Computed values

## the gas-phase ligand exchange MoH3Cl2 + AlH3 → MoH4Cl + AlH2Cl
ωB97X-D3(BJ) results
Mo-H bond length in the first product (bond formed by the reaction): 1.64 Å
Mayer bond order (MBO) of the newly formed Mo–H bond in the first product: 0.92
Mo Hirshfeld charge (first product): 0.52 e
Al–Cl internuclear separation for the new bond in the second-listed product: 2.10 Å
Mayer bond order (MBO) of the newly formed Al–Cl bond in the second product: 1.18
Hirshfeld partial charge q(Al) in the second product: 0.52 e

## gas-phase reaction of Cp2MoH2 with SiCl4 to give Cp2Mo(H)Cl and SiHCl3
ωB97X-D3(BJ) results
Mo–H interatomic distance for the bond that reacts in the first reactant: 1.67 Å
MBO(Mo–H) for the reacting bond in the first reactant: 0.84
q_Hirshfeld(Mo) in the first reactant: 0.35 e
bond distance d(Si–Cl) (reactant 2, reacting bond): 2.02 Å
Mayer bond index for the Si-Cl bond that reacts in the second reactant: 1.25
q_Hirshfeld(Si) in reactant 2: 0.34 e

## the reactant complex of the gas-phase protolysis MoH2(EtCp)2 + HI → MoH(EtCp)2I + H2, singlet
ωB97X-D3(BJ) results
scissile Mo–H bond distance: 1.68 Å
Mayer bond order of the reaction's scissile Mo–H bond: 0.79
scissile H–I bond distance: 1.67 Å
Mayer bond order of the reaction's scissile H–I bond: 0.83
r(Mo–I) for the bond made in the reaction: 4.21 Å
Mo-I MBO (bond formed on reaction): 0.06

## the reactant complex of the gas-phase reaction MoH2Cp2 + SiH(OSiH3)3 → MoH(Si(OSiH3)3)Cp2 + H2, singlet; second reactant: a molecular model of a hydride; surface modeled: silica
ωB97X-D3(BJ) results
scissile Mo–H bond distance: 1.67 Å
Mayer bond order of the reaction's scissile Mo–H bond: 0.80
scissile H–Si bond distance: 1.47 Å
Mayer bond order of the reaction's scissile H–Si bond: 0.97
r(Mo–Si) for the bond made in the reaction: 4.38 Å
Mo-Si MBO (bond formed on reaction): 0.03